With hybrid DFT (HSE06), we obtain for a sheet of FeI2 (remark: doubtful: this k-mesh is coarse for a metal) a work function Φ of 5.21 eV. Calculations on a sheet of CoBiSbTe4 with DFT (PBE) (remark: doubtful) yield a work function Φ of 4.10 eV. Calculations on a two-dimensional (2D) nanosheet of GePbS2Se2 with HSEsol (remark: doubtful: this k-mesh is coarse for a metal) yield a work function Φ of 6.09 eV. Calculations on a two-dimensional (2D) nanosheet of S3SeSnTi (+3% equibiaxial in-plane strain) with r2SCAN+rVV10 yield a work function Φ of 6.28 eV. Calculations on a two-dimensional (2D) nanosheet of ReS4W with DFT (PBE) yield a work function Φ of 4.31 eV. With DFT (PBE), we obtain for a two-dimensional (2D) nanosheet of NiO (-1% equibiaxial in-plane strain) a work function Φ of 4.81 eV. With DFT (PBE), we obtain for a two-dimensional (2D) nanosheet of NbSSe (+0.5% equibiaxial in-plane strain) (remark: doubtful) a work function Φ of 5.87 eV. Calculations on a two-dimensional (2D) nanosheet of SeTeV (+3% in-plane uniaxial strain perpendicular to the shortest lattice vector) with DFT (PBE) (remark: doubtful) yield a work function Φ of 5.22 eV. With hybrid DFT (HSE06), we obtain for a two-dimensional (2D) nanosheet of PtTe4W (remark: doubtful: this k-mesh is coarse for a metal) a work function Φ of 4.29 eV. With DFT (PBEsol), we obtain for a two-dimensional (2D) nanosheet of ordered NbSe0.5Te1.5 (uniaxial strain of +1.6% parallel to the shortest primitive vector) a work function Φ of 5.15 eV. Calculations on a two-dimensional (2D) nanosheet of S2Se2SnW with DFT (r2SCAN) yield a work function Φ of 5.93 eV. With DFT (PBE), we obtain for a two-dimensional (2D) nanosheet of Br2CoPd5 a work function Φ of 4.96 eV. With revPBE, we obtain for a two-dimensional (2D) nanosheet of MoS4V a work function Φ of 5.83 eV. With DFT-LDA, we obtain for a two-dimensional (2D) nanosheet of MoReS3Se (uniaxial strain of +1.5% parallel to the shortest primitive vector) (remark: doubtful) a work function Φ of 4.54 eV. With vdW-DF, we obtain for a sheet of NbWSe4 a work function Φ of 5.48 eV. With DFT (PBE), we obtain for a two-dimensional (2D) nanosheet of ordered ReSe1.5Te0.5 (remark: doubtful) a work function Φ of 3.96 eV.